First-principles data

| Formula | System | Theory | Remark | Result |
|---|---|---|---|---|
| gas-phase reaction Ta(nPr)F4 → TaF4 + nPr | - | a collision-limit estimate on PBE0-D3(BJ) | not checked against measurements | log₁₀ of the upper-bound high-pressure-limit rate coefficient in s⁻¹ at 200 °C -10.1; log₁₀ of the upper-bound high-pressure-limit rate coefficient in s⁻¹ at 300 °C -4.9; log₁₀ of the upper-bound high-pressure-limit rate coefficient in s⁻¹ at 400 °C -1.2 |
| gas-phase reaction InBr3(NH2Me) → InBr3 + MeNH2 | - | a collision-limit estimate on CCSD(T)//PBE0-D3(BJ) | not checked against measurements | log₁₀ of the upper-bound high-pressure-limit rate coefficient in s⁻¹ at 200 °C 3.5; log₁₀ of the upper-bound high-pressure-limit rate coefficient in s⁻¹ at 300 °C 6.0; log₁₀ of the upper-bound high-pressure-limit rate coefficient in s⁻¹ at 400 °C 7.8 |
| the gas-phase reaction Co(CF3)(CO)4 → Co(CO)4 + CF3 | - | a collision-limit estimate on r²SCAN-D4//PBE0-D3(BJ) | not checked against measurements | log₁₀ of the upper-bound high-pressure-limit rate coefficient in s⁻¹ at 200 °C -2.1; log₁₀ of the upper-bound high-pressure-limit rate coefficient in s⁻¹ at 300 °C 1.8; log₁₀ of the upper-bound high-pressure-limit rate coefficient in s⁻¹ at 400 °C 4.5 |
| gas-phase reaction GeMe3(NHEt) → GeMe3 + NHEt | - | a collision-limit estimate on PBE0-D3(BJ) | not checked against measurements | log₁₀ of the upper-bound high-pressure-limit rate coefficient in s⁻¹ at 200 °C -16.9; log₁₀ of the upper-bound high-pressure-limit rate coefficient in s⁻¹ at 300 °C -10.6; log₁₀ of the upper-bound high-pressure-limit rate coefficient in s⁻¹ at 400 °C -6.2 |
| gas-phase reaction InMe2(CH2SiMe3) → InMe2 + CH2SiMe3 | - | a collision-limit estimate on r²SCAN-D4//PBE0-D3(BJ) | not checked against measurements | log₁₀ of the upper-bound high-pressure-limit rate coefficient in s⁻¹ at 200 °C -7.3; log₁₀ of the upper-bound high-pressure-limit rate coefficient in s⁻¹ at 300 °C -2.5; log₁₀ of the upper-bound high-pressure-limit rate coefficient in s⁻¹ at 400 °C 0.8 |
| gas-phase reaction TaF5(AsH3) → TaF5 + AsH3 | - | a collision-limit estimate on CCSD(T)//PBE0-D3(BJ) | not checked against measurements | log₁₀ of the upper-bound high-pressure-limit rate coefficient in s⁻¹ at 200 °C 12.6 |
| gas-phase reaction GeCl3(OtBu) → GeCl2(OtBu) + Cl | - | a collision-limit estimate on CCSD(T)//PBE0-D3(BJ) | not checked against measurements | log₁₀ of the upper-bound high-pressure-limit rate coefficient in s⁻¹ at 200 °C -24.5; log₁₀ of the upper-bound high-pressure-limit rate coefficient in s⁻¹ at 300 °C -17.2; log₁₀ of the upper-bound high-pressure-limit rate coefficient in s⁻¹ at 400 °C -12.1 |
| gas-phase reaction BiH2Et → BiH2 + Et | - | a collision-limit estimate on PBE0-D3(BJ) | not checked against measurements | log₁₀ of the upper-bound high-pressure-limit rate coefficient in s⁻¹ at 200 °C -1.6; log₁₀ of the upper-bound high-pressure-limit rate coefficient in s⁻¹ at 300 °C 1.9; log₁₀ of the upper-bound high-pressure-limit rate coefficient in s⁻¹ at 400 °C 4.4 |
| gas-phase reaction Se(OEt)2 → Se(OEt) + OEt | - | a collision-limit estimate on ωB97M(2)//PBE0-D3(BJ) | not checked against measurements | log₁₀ of the upper-bound high-pressure-limit rate coefficient in s⁻¹ at 200 °C -7.1; log₁₀ of the upper-bound high-pressure-limit rate coefficient in s⁻¹ at 300 °C -2.3; log₁₀ of the upper-bound high-pressure-limit rate coefficient in s⁻¹ at 400 °C 1.0 |
| gas-phase reaction SiBr3 → SiBr2 + Br | - | a collision-limit estimate on CCSD(T)//PBE0-D3(BJ) | not checked against measurements | log₁₀ of the upper-bound high-pressure-limit rate coefficient in s⁻¹ at 200 °C -6.3; log₁₀ of the upper-bound high-pressure-limit rate coefficient in s⁻¹ at 300 °C -2.4; log₁₀ of the upper-bound high-pressure-limit rate coefficient in s⁻¹ at 400 °C 0.4 |
| gas-phase reaction LaCl2(SMe) → LaCl2 + SMe | - | a collision-limit estimate on CCSD(T)//PBE0-D3(BJ) | not checked against measurements | log₁₀ of the upper-bound high-pressure-limit rate coefficient in s⁻¹ at 200 °C -22.0; log₁₀ of the upper-bound high-pressure-limit rate coefficient in s⁻¹ at 300 °C -15.0; log₁₀ of the upper-bound high-pressure-limit rate coefficient in s⁻¹ at 400 °C -10.1 |
| gas-phase reaction Ba(dmamp)2 → Ba(dmamp) + dmamp | dmamp: 1-dimethylamino-2-methyl-2-propoxo | a collision-limit estimate on ωB97M-V//PBE0-D3(BJ) | not checked against measurements | log₁₀ of the upper-bound high-pressure-limit rate coefficient in s⁻¹ at 200 °C -27.0; log₁₀ of the upper-bound high-pressure-limit rate coefficient in s⁻¹ at 300 °C -18.5; log₁₀ of the upper-bound high-pressure-limit rate coefficient in s⁻¹ at 400 °C -12.5 |
| gas-phase reaction TaMeF4 → TaF4 + Me | - | a collision-limit estimate on PBE0-D3(BJ) | not checked against measurements | log₁₀ of the upper-bound high-pressure-limit rate coefficient in s⁻¹ at 200 °C -13.3; log₁₀ of the upper-bound high-pressure-limit rate coefficient in s⁻¹ at 300 °C -7.8; log₁₀ of the upper-bound high-pressure-limit rate coefficient in s⁻¹ at 400 °C -4.0 |
| gas-phase reaction AsMe2(NEtMe) → AsMe2 + NEtMe | - | a collision-limit estimate on PBE0-D3(BJ) | not checked against measurements | log₁₀ of the upper-bound high-pressure-limit rate coefficient in s⁻¹ at 200 °C -4.8; log₁₀ of the upper-bound high-pressure-limit rate coefficient in s⁻¹ at 300 °C -0.5; log₁₀ of the upper-bound high-pressure-limit rate coefficient in s⁻¹ at 400 °C 2.5 |
| gas-phase reaction [SrI2]2 → 2 SrI2 | - | a collision-limit estimate on CCSD(T)//PBE0-D3(BJ) | not checked against measurements | log₁₀ of the upper-bound high-pressure-limit rate coefficient in s⁻¹ at 200 °C -5.6; log₁₀ of the upper-bound high-pressure-limit rate coefficient in s⁻¹ at 300 °C -1.3; log₁₀ of the upper-bound high-pressure-limit rate coefficient in s⁻¹ at 400 °C 1.7 |
| the gas-phase reaction Ti(NMe2)3(NSi2H6) → Ti(NMe2)3 + NSi2H6 | NSi2H6: disilylamido | a collision-limit estimate on ωB97M-V//PBE0-D3(BJ) | not checked against measurements; unsure, as CCSD(T) disagrees | log₁₀ of the upper-bound high-pressure-limit rate coefficient in s⁻¹ at 200 °C -25.8; log₁₀ of the upper-bound high-pressure-limit rate coefficient in s⁻¹ at 300 °C -17.8; log₁₀ of the upper-bound high-pressure-limit rate coefficient in s⁻¹ at 400 °C -12.3 |
| gas-phase reaction SnCl2(OH)2 → SnCl(OH)2 + Cl | - | a collision-limit estimate on r²SCAN-D4//PBE0-D3(BJ) | not checked against measurements | log₁₀ of the upper-bound high-pressure-limit rate coefficient in s⁻¹ at 200 °C -21.7; log₁₀ of the upper-bound high-pressure-limit rate coefficient in s⁻¹ at 300 °C -15.0; log₁₀ of the upper-bound high-pressure-limit rate coefficient in s⁻¹ at 400 °C -10.3 |
| the gas-phase reaction Ti(MeCp)(OtBu)3 → Ti(MeCp)(OtBu)2 + OtBu | - | a collision-limit estimate on ωB97M-V//PBE0-D3(BJ) | not checked against measurements | log₁₀ of the upper-bound high-pressure-limit rate coefficient in s⁻¹ at 200 °C -17.3; log₁₀ of the upper-bound high-pressure-limit rate coefficient in s⁻¹ at 300 °C -10.5; log₁₀ of the upper-bound high-pressure-limit rate coefficient in s⁻¹ at 400 °C -5.8 |
| the gas-phase reaction VH4 → VH3 + H | - | a collision-limit estimate on ωB97M(2)//PBE0-D3(BJ) | not checked against measurements | log₁₀ of the upper-bound high-pressure-limit rate coefficient in s⁻¹ at 200 °C -2.6; log₁₀ of the upper-bound high-pressure-limit rate coefficient in s⁻¹ at 300 °C 0.7; log₁₀ of the upper-bound high-pressure-limit rate coefficient in s⁻¹ at 400 °C 3.0 |
| gas-phase reaction GeH3Me → GeH3 + Me | - | a collision-limit estimate on ωB97M-V//PBE0-D3(BJ) | not checked against measurements | log₁₀ of the upper-bound high-pressure-limit rate coefficient in s⁻¹ at 200 °C -17.7; log₁₀ of the upper-bound high-pressure-limit rate coefficient in s⁻¹ at 300 °C -11.5; log₁₀ of the upper-bound high-pressure-limit rate coefficient in s⁻¹ at 400 °C -7.1 |
| gas-phase reaction ZnHI → ZnH + I | - | a collision-limit estimate on CCSD(T)//PBE0-D3(BJ) | not checked against measurements | log₁₀ of the upper-bound high-pressure-limit rate coefficient in s⁻¹ at 200 °C -21.4; log₁₀ of the upper-bound high-pressure-limit rate coefficient in s⁻¹ at 300 °C -14.9; log₁₀ of the upper-bound high-pressure-limit rate coefficient in s⁻¹ at 400 °C -10.4 |
| the gas-phase reaction Y(SiH3)3 → Y(SiH3)2 + SiH3 | - | a collision-limit estimate on PBE0-D3(BJ) | not checked against measurements | log₁₀ of the upper-bound high-pressure-limit rate coefficient in s⁻¹ at 200 °C -8.7; log₁₀ of the upper-bound high-pressure-limit rate coefficient in s⁻¹ at 300 °C -4.3; log₁₀ of the upper-bound high-pressure-limit rate coefficient in s⁻¹ at 400 °C -1.2 |
| gas-phase reaction SnCl3(NHiPr) → SnCl3 + NHiPr | - | a collision-limit estimate on r²SCAN-D4//PBE0-D3(BJ) | not checked against measurements | log₁₀ of the upper-bound high-pressure-limit rate coefficient in s⁻¹ at 200 °C -7.6; log₁₀ of the upper-bound high-pressure-limit rate coefficient in s⁻¹ at 300 °C -2.7; log₁₀ of the upper-bound high-pressure-limit rate coefficient in s⁻¹ at 400 °C 0.7 |
| gas-phase reaction Bi(NMe2)2 → Bi(NMe2) + NMe2 | - | a collision-limit estimate on r²SCAN-D4//PBE0-D3(BJ) | not checked against measurements; a ground state's spin is unsure | log₁₀ of the upper-bound high-pressure-limit rate coefficient in s⁻¹ at 200 °C 6.5; log₁₀ of the upper-bound high-pressure-limit rate coefficient in s⁻¹ at 300 °C 8.8; log₁₀ of the upper-bound high-pressure-limit rate coefficient in s⁻¹ at 400 °C 10.4 |
| the gas-phase reaction WF5(OH) → WF4(OH) + F | - | a collision-limit estimate on ωB97M-V//PBE0-D3(BJ) | not checked against measurements | log₁₀ of the upper-bound high-pressure-limit rate coefficient in s⁻¹ at 200 °C -32.5; log₁₀ of the upper-bound high-pressure-limit rate coefficient in s⁻¹ at 300 °C -23.9; log₁₀ of the upper-bound high-pressure-limit rate coefficient in s⁻¹ at 400 °C -17.8 |
| gas-phase reaction GeMe3(NHiPr) → GeMe3 + NHiPr | - | a collision-limit estimate on CCSD(T)//PBE0-D3(BJ) | not checked against measurements | log₁₀ of the upper-bound high-pressure-limit rate coefficient in s⁻¹ at 200 °C -19.0; log₁₀ of the upper-bound high-pressure-limit rate coefficient in s⁻¹ at 300 °C -12.2; log₁₀ of the upper-bound high-pressure-limit rate coefficient in s⁻¹ at 400 °C -7.4 |
| gas-phase reaction AlMe2(OPh) → AlMe2 + OPh | - | a collision-limit estimate on CCSD(T)//PBE0-D3(BJ) | not checked against measurements | log₁₀ of the upper-bound high-pressure-limit rate coefficient in s⁻¹ at 200 °C -28.6; log₁₀ of the upper-bound high-pressure-limit rate coefficient in s⁻¹ at 300 °C -20.3; log₁₀ of the upper-bound high-pressure-limit rate coefficient in s⁻¹ at 400 °C -14.5 |
| the gas-phase reaction Sb(iPr)3 → Sb(iPr)2 + iPr | - | a collision-limit estimate on PBE0-D3(BJ) | not checked against measurements | log₁₀ of the upper-bound high-pressure-limit rate coefficient in s⁻¹ at 200 °C -2.6; log₁₀ of the upper-bound high-pressure-limit rate coefficient in s⁻¹ at 300 °C 1.4; log₁₀ of the upper-bound high-pressure-limit rate coefficient in s⁻¹ at 400 °C 4.2 |
| gas-phase reaction CHBr3 → CBr3 + H | - | a collision-limit estimate on ωB97M(2)//PBE0-D3(BJ) | not checked against measurements | log₁₀ of the upper-bound high-pressure-limit rate coefficient in s⁻¹ at 200 °C -26.4; log₁₀ of the upper-bound high-pressure-limit rate coefficient in s⁻¹ at 300 °C -18.8; log₁₀ of the upper-bound high-pressure-limit rate coefficient in s⁻¹ at 400 °C -13.5 |
| gas-phase reaction AlCl2(OtBu) → AlCl2 + OtBu | - | a collision-limit estimate on ωB97M(2)//PBE0-D3(BJ) | not checked against measurements | log₁₀ of the upper-bound high-pressure-limit rate coefficient in s⁻¹ at 200 °C -33.6; log₁₀ of the upper-bound high-pressure-limit rate coefficient in s⁻¹ at 300 °C -24.3; log₁₀ of the upper-bound high-pressure-limit rate coefficient in s⁻¹ at 400 °C -17.7 |
| gas-phase reaction Ni(CO)3(NMe3) → Ni(CO)3 + NMe3 | - | a collision-limit estimate on ωB97M-V//PBE0-D3(BJ) | not checked against measurements; unsure, as CCSD(T) disagrees; at the collision or kT/h limit | log₁₀ of the upper-bound high-pressure-limit rate coefficient in s⁻¹ at 400 °C 13.1 |
| the gas-phase reaction GeMe3Br → GeMe3 + Br | - | a collision-limit estimate on CCSD(T)//PBE0-D3(BJ) | not checked against measurements | log₁₀ of the upper-bound high-pressure-limit rate coefficient in s⁻¹ at 200 °C -24.8; log₁₀ of the upper-bound high-pressure-limit rate coefficient in s⁻¹ at 300 °C -17.6; log₁₀ of the upper-bound high-pressure-limit rate coefficient in s⁻¹ at 400 °C -12.5 |